Calculated properties

| Compound | Space group | Method | Remark | Formation energy per atom [eV atom⁻¹] |
|---|---|---|---|---|
| LaCuGe2 | R-3m, #166 | PBEsol | - | -0.5 |
| LaAlSi | I4_1md, #109 | HSE06 | doubtful: it includes the strain energy of another functional's geometry | -0.8 |
| AuSnBi | P3m1 | LDA | - | -0.1 |
| Hf3Rh | Fm-3m, #225 | HSE06 | - | -0.1 |
| SrRuIrSi2 | I-4m2 | r2SCAN | - | -0.9 |
| half-Heusler HfRhAs | F-43m | r2SCAN | - | -1.1 |
| MgSnSe2 | R-3m, #166 | MS-B86bl | - | -0.7 |
| La5YO9 | P31m, #157 | OFR2 | - | -3.6 |